Calculations on Zr2Te (P4/nmm, No. 129) with DFT (r2SCAN) yield a heat of formation of -0.67 eV per atom.
Calculations on MoB4 (R-3m, No. 166) with DFT (LDA) yield a heat of formation of -0.25 eV per atom.
With r2SCAN+rVV10, we obtain for CuAsSe (Pnma, No. 62) a heat of formation of -0.16 eV per atom.
With DFT (r2SCAN), we obtain for TcLi47O23N (Pm, No. 6) a heat of formation of -1.77 eV per atom.
Calculations on ZrCl4 (P2_12_12, No. 18) with r2SCAN+rVV10 yield a heat of formation of -2.12 eV per atom. Experimentally, ZrCl4 (P2/c) has a formation enthalpy of -981 kJ/mol (298 K).
With r2SCAN+U, we obtain for V2SiO5 (Fddd, No. 70) a heat of formation of -2.75 eV per atom.
With DFT (r2SCAN), we obtain for Cu7Sn6Bi2 (P-3m1) a heat of formation of 0.05 eV per atom.
Calculations on Mg2Cu8GdNaSi4Te4Se12 (Pm, No. 6) with DFT (r2SCAN) yield a heat of formation of -0.58 eV per atom.
With DFT (r2SCAN), we obtain for Ba3Mo2O7 (I4/mmm) a heat of formation of -2.69 eV per atom.
Calculations on PdNiO3 (P2_1/c, No. 14) with DFT (r2SCAN) yield a heat of formation of -0.78 eV per atom.
With r2SCAN+U, we obtain for Ga2Ni6O9 (R-3, No. 148) a heat of formation of -1.46 eV per atom.
With DFT (r2SCAN), we obtain for PbTa3HfB4 (Cmcm, No. 63) a heat of formation of -0.74 eV per atom.